Computed values

r2SCAN predicts that ZnIn4As4S [R3m] has a theoretical band gap of 0.20 eV. WC predicts that Cd3HgS2Te2 [P3m1] (-1% uniaxial strain along [0001]) has a theoretical band gap of 0.00 eV. GW (G0W0 from r²SCAN) predicts that HfSnSSe3 [Cm] has a theoretical band gap of 1.47 eV. evGW@r²SCAN gives LiCuIn2Te2Se2 [Fmm2] a theoretical band gap of 0.85 eV. HSEsol gives BaCu2 [Cmmm] a theoretical band gap of 0.00 eV. WC predicts that TiMoAl [P6_3/mmc] (at the lattice parameters of TiNbAl) has a theoretical band gap of 0.00 eV. r2SCAN predicts that ordered Mg0.25Cd0.25Zn0.5 [I4/mmm] has a theoretical band gap of 0.00 eV. HSE06 gives Cs2CaMgSb2 [P-4m2] (on the lattice of Cs2CaMgBi2) a theoretical band gap of 1.64 eV. HISS gives InGaSe2I2 [Cm] (+1.5% biaxial strain parallel to (010)) a theoretical band gap of 2.47 eV. LDA predicts that tetragonal barium tungsten oxide has a theoretical band gap of 4.77 eV. LDA gives ScIn2AlN4 [Cmmm] (-2% uniaxial strain along [001]) a theoretical band gap of 1.14 eV. HSE06 gives ordered Sr0.25Ca0.75O [Pm-3m] (+3% biaxial strain parallel to (001)) a theoretical band gap of 4.80 eV. BEEF-vdW predicts that AlB2-type yttrium diboride has a theoretical band gap of 0.00 eV. When it is measured, the band gap is 0 eV (metallic, no gap). LDA predicts that NbRuIrCo [Pmmm] (under an applied pressure of 1.5 GPa) has a theoretical band gap of 0.00 eV. HISS gives TlSiS3 [P-31m] (+0.5% biaxial strain parallel to (0001)) a theoretical band gap of 1.15 eV. HSE06 predicts that Cs2K2Cd4AsP3 [Cm] (under an applied pressure of 0.5 GPa) has a theoretical band gap of 0.86 eV. LDA gives Ga2NSb [Pmc21] (at 6 GPa) a theoretical band gap of 0.00 eV. GW (G0W0 from r²SCAN) gives In3GaP3As [Amm2] (+3% biaxial strain parallel to (001)) a theoretical band gap of 0.90 eV. MS-PBEl predicts that GeBi4Te7 [P-3m1] (-2.4% strain applied along the [11-20] axis) has a theoretical band gap of 0.57 eV. In experiments on unstrained GeBi4Te7 (P-3m1), the band gap is 0.21 eV (electrical resistivity). CAM-B3LYP gives YCuOSe [P4/nmm] a theoretical band gap of 5.53 eV. Experiment gives YCuOSe (P4/nmm) an optical gap of 2.58 eV (tetragonal, powder, direct, diffuse reflection). r2SCAN gives zinc tantalate [P4_2/mnm] (+3% [001] uniaxial strain, lateral dimensions fixed) a theoretical band gap of 3.28 eV. Experimentally, unstrained ZnTa2O6 (Pbcn) has a band gap of 4.36 eV. HSE06 predicts that LiZrRuSb [F-43m] has a theoretical band gap of 1.92 eV. rev-vdW-DF2 gives Pd7Sn [Fm-3m] a theoretical band gap of 0.00 eV. r2SCAN predicts that AlBN2 [P-4m2] has a theoretical band gap of 3.62 eV.